DFT results

## diamond cubic Si in Fd3̄m, carbon-vacancy pair (C_Si–V_Si), charge +1, C3v symmetry, atom: the defect's C, with 3 Si as neighbours
DFT (r2SCAN) results
largest eigenvalue of the on-site force-constant matrix (all other atoms held fixed): 19.0 eV/Å²
intermediate principal value of the onsite force-constant tensor Φ_ii (all other atoms clamped): 18.9 eV/Å²
on-site force constant along the softest direction (all other atoms fixed): 5.73 eV/Å²

## 4H-SiC in P6₃mc, magnesium replacing silicon (Mg_Si), 4H polytype, charge -2, C3v symmetry, atom: the defect's Mg, with 4 C as neighbours
DFT (r2SCAN) results
largest eigenvalue of the on-site force-constant matrix (all other atoms held fixed): 14.9 eV/Å²
intermediate principal value of the onsite force-constant tensor Φ_ii (all other atoms clamped): 14.8 eV/Å²
on-site force constant along the softest direction (all other atoms fixed): 13.3 eV/Å²

## wurtzite GaN in P63mc, F on N's site next to interstitial H, charge +1, C1 symmetry, atom: the defect's F, with 2 Ga and 1 H as neighbours
DFT (r2SCAN) results
largest eigenvalue of the on-site force-constant matrix (all other atoms held fixed): 13.4 eV/Å²
intermediate principal value of the onsite force-constant tensor Φ_ii (all other atoms clamped): 9.62 eV/Å²
on-site force constant along the softest direction (all other atoms fixed): 1.24 eV/Å²

## sapphire (Al₂O₃), phosphorus replacing aluminum (P_Al), charge +2, C3 symmetry, atom: the defect's P, with 6 O as neighbours
DFT (r2SCAN) results
largest eigenvalue of the on-site force-constant matrix (all other atoms held fixed): 36.5 eV/Å²
intermediate principal value of the onsite force-constant tensor Φ_ii (all other atoms clamped): 36.3 eV/Å²
on-site force constant along the softest direction (all other atoms fixed): 33.4 eV/Å²

## α-quartz SiO₂, boron-phosphorus pair (B_Si–P_Si), charge 0, C1 symmetry, atom: the defect's P, with 4 O as neighbours
DFT (r2SCAN) results
largest eigenvalue of the on-site force-constant matrix (all other atoms held fixed): 90.0 eV/Å²
intermediate principal value of the onsite force-constant tensor Φ_ii (all other atoms clamped): 52.8 eV/Å²
on-site force constant along the softest direction (all other atoms fixed): 52.0 eV/Å²

## HfZrO4 in Pc, C on O's site next to interstitial H, polar orthorhombic phase, Hf and Zr in alternate (001) planes, charge +1, at a 3-fold site of O, C1 symmetry, atom: the defect's C, with 1 H, 1 O, 1 Zr and 1 Hf as neighbours
DFT (r2SCAN) results
remark: the structure may be metastable in r2SCAN
largest eigenvalue of the on-site force-constant matrix (all other atoms held fixed): 39.6 eV/Å²
intermediate principal value of the onsite force-constant tensor Φ_ii (all other atoms clamped): 26.6 eV/Å²
on-site force constant along the softest direction (all other atoms fixed): 14.0 eV/Å²

## β-Si₃N₄, carbon-germanium pair (C_Si–Ge_Si), charge -1, C1 symmetry, atom: the defect's C, with 3 N as neighbours
DFT (r2SCAN) results
remark: the defect has a further local mode, which wasn't calculated
largest eigenvalue of the on-site force-constant matrix (all other atoms held fixed): 38.4 eV/Å²
intermediate principal value of the onsite force-constant tensor Φ_ii (all other atoms clamped): 37.6 eV/Å²
on-site force constant along the softest direction (all other atoms fixed): 7.10 eV/Å²

## ZnGaInO₄ in P2/m, lithium-hydrogen pair (Li_Zn–Hᵢ), Ga and Zn ordered in rows, charge 0, C1 symmetry, atom: the defect's H, with 1 O and 1 Li as neighbours
DFT (r2SCAN) results
largest eigenvalue of the on-site force-constant matrix (all other atoms held fixed): 32.1 eV/Å²
intermediate principal value of the onsite force-constant tensor Φ_ii (all other atoms clamped): 5.29 eV/Å²
on-site force constant along the softest direction (all other atoms fixed): 3.82 eV/Å²
decrease in harmonic zero-point energy on replacing hydrogen with deuterium: 91 meV

## ZnTe in F4̄3m, nitrogen-hydrogen pair (N_Te–Hᵢ), charge 0, C3v symmetry, atom: the defect's H, with 1 N as neighbours
DFT (r2SCAN) results
largest eigenvalue of the on-site force-constant matrix (all other atoms held fixed): 38.9 eV/Å²
intermediate principal value of the onsite force-constant tensor Φ_ii (all other atoms clamped): 2.56 eV/Å²
on-site force constant along the softest direction (all other atoms fixed): 2.55 eV/Å²
decrease in harmonic zero-point energy on replacing hydrogen with deuterium: 86 meV

## diamond (C), arsenic-carbon pair (As_C–Cᵢ), charge 0, Cs symmetry, atom: the defect's C, with 3 C and 1 As as neighbours
DFT (r2SCAN) results
remark: the defect's name may not fit its relaxed structure; the defect has a further local mode, which wasn't calculated
largest eigenvalue of the on-site force-constant matrix (all other atoms held fixed): 89.0 eV/Å²
intermediate principal value of the onsite force-constant tensor Φ_ii (all other atoms clamped): 57.7 eV/Å²
on-site force constant along the softest direction (all other atoms fixed): 33.7 eV/Å²

## monoclinic HfO₂ in P2₁/c, carbon-sulfur pair (C_O–S_O), charge +4, at a 3-fold site of O, C1 symmetry, atom: the defect's C, with 2 O and 2 Hf as neighbours
DFT (r2SCAN) results
largest eigenvalue of the on-site force-constant matrix (all other atoms held fixed): 51.8 eV/Å²
intermediate principal value of the onsite force-constant tensor Φ_ii (all other atoms clamped): 41.1 eV/Å²
on-site force constant along the softest direction (all other atoms fixed): 13.4 eV/Å²

## zinc-blende GaAs in F4̄3m, tin-hydrogen pair (Sn_Ga–Hᵢ), charge 0, C3v symmetry, atom: the defect's H, with 1 Sn as neighbours
DFT (r2SCAN) results
largest eigenvalue of the on-site force-constant matrix (all other atoms held fixed): 7.77 eV/Å²
intermediate principal value of the onsite force-constant tensor Φ_ii (all other atoms clamped): 1.95 eV/Å²
on-site force constant along the softest direction (all other atoms fixed): 1.95 eV/Å²
decrease in harmonic zero-point energy on replacing hydrogen with deuterium: 52 meV

## c-In₂O₃, interstitial nitrogen (Nᵢ), charge +3, C2 symmetry, atom: the defect's N, with 2 O as neighbours
DFT (r2SCAN) results
largest eigenvalue of the on-site force-constant matrix (all other atoms held fixed): 50.1 eV/Å²
intermediate principal value of the onsite force-constant tensor Φ_ii (all other atoms clamped): 48.2 eV/Å²
on-site force constant along the softest direction (all other atoms fixed): 8.81 eV/Å²

## zinc-blende InP in F-43m, P on In's site next to Si on In's site, charge +1, Cs symmetry, atom: the defect's P, with 3 P as neighbours
DFT (r2SCAN) results
remark: the defect has a further local mode, which wasn't calculated; further local modes may be missing
largest eigenvalue of the on-site force-constant matrix (all other atoms held fixed): 9.55 eV/Å²
intermediate principal value of the onsite force-constant tensor Φ_ii (all other atoms clamped): 9.17 eV/Å²
on-site force constant along the softest direction (all other atoms fixed): 6.72 eV/Å²

## m-ZrO₂, nitrogen-hydrogen pair (N_O–Hᵢ), charge 0, at a 3-fold site of O, C1 symmetry, atom: the defect's N, with 1 H, 3 Zr and 2 O as neighbours
DFT (r2SCAN) results
largest eigenvalue of the on-site force-constant matrix (all other atoms held fixed): 41.7 eV/Å²
intermediate principal value of the onsite force-constant tensor Φ_ii (all other atoms clamped): 24.8 eV/Å²
on-site force constant along the softest direction (all other atoms fixed): 13.5 eV/Å²

## wurtzite AlN, scandium-hydrogen pair (Sc_Al–Hᵢ), charge -1, Cs symmetry, atom: the defect's H, with 2 Al and 1 Sc as neighbours
DFT (r2SCAN) results
largest eigenvalue of the on-site force-constant matrix (all other atoms held fixed): 11.4 eV/Å²
intermediate principal value of the onsite force-constant tensor Φ_ii (all other atoms clamped): 8.65 eV/Å²
on-site force constant along the softest direction (all other atoms fixed): 5.99 eV/Å²
decrease in harmonic zero-point energy on replacing hydrogen with deuterium: 82 meV

## zinc-blende AlAs in F4̄3m, oxygen-hydrogen pair (O_As–Hᵢ), charge 0, Cs symmetry, atom: the defect's O, with 3 Al and 1 H as neighbours
DFT (r2SCAN) results
remark: further local modes may be missing
largest eigenvalue of the on-site force-constant matrix (all other atoms held fixed): 14.2 eV/Å²
intermediate principal value of the onsite force-constant tensor Φ_ii (all other atoms clamped): 10.6 eV/Å²
on-site force constant along the softest direction (all other atoms fixed): 5.59 eV/Å²